DFT (r2SCAN) predicts that ordered BaSc$_{2}$Hf$_{0.5}$Zr$_{0.5}$O$_{6}$ (Pm, no. 6) (remark: doubtful: it includes the strain energy of another functional's geometry) has an enthalpy of mixing ΔH$_{mix}$ from the Pmc21 end members BaSc$_{2}$HfO$_{6}$ and BaSc$_{2}$ZrO$_{6}$ of 0.193 meV atom⁻¹.